Simulation summary

crystal	symmetry	theory	bulk modulus [GPa]	measured
Co<sub>2</sub>PdPtGe<sub>2</sub>	Amm2, No. 38	DFT-r2SCAN	173	-
BaLa2SnTe2	Pmmn	DFT-r2SCAN	42	-
rock-salt ScAs	Fm-3m, No. 225	DFT-r2SCAN	92	-
Re9Ge	Amm2	DFT-r2SCAN	362	-
MoTcO<sub>5</sub>	C2, No. 5	r2SCAN+U	80	-
reidite (ZrSiO4)	I41/a	DFT-r2SCAN	246	ZrSiO4 (zircon, I41/amd): bulk modulus 227 GPa
Ni3Al4Ge3	Im-3m	DFT-r2SCAN	119	-
Ni<sub>4</sub>Pd	R-3m, No. 166	r2SCAN+rVV10	215	-
Cu2(OH)3Cl	P21/m	r2SCAN+rVV10	50	-
TiMo<sub>6</sub>Mn	R-3m, No. 166	DFT-PBEsol	256	-
Cr<sub>3</sub>NiGe<sub>4</sub>	R3, No. 146	DFT-r2SCAN	89	-
Mn<sub>3</sub>O<sub>2</sub>Se	C2/c, No. 15	DFT-r2SCAN	64	-
MgV3Si2O8	Cmcm	r2SCAN+U	199	-
Zr4TaWTc4C5	P4mm	DFT-r2SCAN	266	-
MnO2	Pbcn	r2SCAN+U	229	MnO2 (pyrolusite, P42/mnm): bulk modulus 260 GPa (isothermal)
NiIr	R-3m	DFT-r2SCAN	272	-
LiFeTe<sub>2</sub>	P-3m1, No. 164	DFT-r2SCAN	38	-
V3S4	Pnnm	DFT-r2SCAN	76	-
Te<sub>3</sub>SeO<sub>12</sub>	R-3, No. 148	r2SCAN+rVV10	128	-
Al2GeTe	I-42d	r2SCAN+rVV10	57	-
GdBiO<sub>3</sub>	P31m, No. 157	DFT-r2SCAN	105	-
Sr<sub>2</sub>Bi<sub>3</sub>RuO<sub>12</sub>	P-1, No. 2	DFT-r2SCAN	114	-
SrCuF<sub>4</sub>	I4/mcm, No. 140	r2SCAN+U	75	-
Mn<sub>5</sub>Pd<sub>4</sub>Sn<sub>3</sub>	I4/mmm, No. 139	DFT-r2SCAN	111	-